{"compound": "rutile TiO2", "space_group": "P42/mnm", "system": "substitutional Ru impurity at the Ti site, charge 0, spin 1, about D2h symmetry, nucleus: O with 3 Ti at 1.91 to 1.99 Å, 5.39 Å from the atom with the most spin, mean of 4 alike", "method": "PBEsol on HSE06 geometries", "remark": "the sign means little, as η is near 1", "nuclear quadrupole coupling constant of ¹⁷O [MHz]": 1.05}
{"compound": "fluorinated monoclinic HfO2(001), with 7.6 bridging F per nm²", "system": "O atom (bonded to H and C; donating an H bond to O) of intact adsorbed HCOOH, coverage 0.95 per nm²", "method": "r2SCAN on r2SCAN+rVV10 geometries", "remark": "one of several forms of this termination; the surface is metastable, as it has a lower form", "net Bader charge of the oxygen atom in the ground state [e]": -1.22, "Bader charge of O with the core hole (hole charge included) [e]": -0.69, "adsorbate Bader electron gain in the core-hole state (overstates charge transfer)": 0.17}
{"compound": "α-cristobalite SiO2(101) with 2.4 OSiMe3 and 2.4 OH per nm²", "system": "C atom (in a molecule with no bond to the surface; bonded to 3 C and Hf; one of 2 alike) of intact adsorbed Hf(MeCp)2Me(OMe), coverage 0.61 per nm²", "method": "r2SCAN on r2SCAN+rVV10 geometries", "remark": "one of several forms of this termination", "net Bader charge of the carbon atom in the ground state [e]": -0.07, "Bader charge of C with the core hole (hole charge included) [e]": -1.25, "adsorbate Bader electron gain in the core-hole state (overstates charge transfer)": 0.04, "range of initial-state C 1s core-level shifts among like atoms (max − min) [eV]": 0.11}
{"compound": "amorphous La2Si2O7", "system": "reaction Si-O + HBr → Si-Br + H-O of one molecule with one Si-O bond, at one 1.66 Å bond picked for a low transition state, with the attacked Si bonded to 4 O, and the leaving O to 2 Si at an angle of 123° to the bond, at the transition state", "method": "r2SCAN+rVV10", "remark": "a learned potential made the glass; other bonds change too; the highest of 2 saddles", "internuclear distance r between the attacked silicon and the leaving oxygen [Å]": 1.99, "internuclear distance r between the attacked silicon and the bromine of the attacking molecule [Å]": 2.61, "r(Br_mol···H_transferred) [Å]": 2.17, "interatomic distance between the departing O and the migrating H [Å]": 0.98}
{"compound": "(Sr, Zr)-codoped w-GaN with Sr on 8.33% and Zr on 8.33% of cation sites", "system": "0 GPa, Ga40Sr4Zr4N48 quasirandom supercell, single configuration", "method": "DFT-HSE06", "remark": "this method missed its lab check", "calculated bandgap energy (counting any defect levels) [eV]": 2.64}
{"compound": "Ta2C", "space_group": "P-3m1", "system": "dissolved Mg, rich limits set by the pure elements or spontaneous vacancies, ignoring other compounds", "method": "DFT-r2SCAN", "remark": "this method missed its lab check", "Q (V_Ta mechanism, equilibrium, Ta-rich, from the most stable site) [eV]": 8.47, "activation energy for Ta-vacancy-mediated diffusion at equilibrium under C-rich conditions, referenced to the most stable site [eV]": 7.37}
{"compound": "alpha-Al2O3", "space_group": "R-3c", "system": "N on O's site next to Y on Al's site, charge +1, atom: N with 1 O at 1.57 Å, 3 Al at 1.89 to 1.94 Å and 1 Y at 2.19 Å, part of the defect", "method": "DFT-r2SCAN", "net Bader charge on N in the ground state [e]": -1.32}
{"compound": "Mg guest atoms at the symmetric (10-13)[1-210] tilt boundary of hcp Ru", "system": "dopant on Ru site, 1.5 dopant atoms/nm²", "method": "DFT-r2SCAN", "smallest distance between an magnesium atom and any ruthenium atom [Å]": 2.76, "Q_Bader of solute Mg [e]": 1.60, "normal expansion relative to the clean grain boundary [Å]": 0.03}